With DSH, we obtain for Mg4SO3 in Amm2 a calculated band gap of 4.27 eV.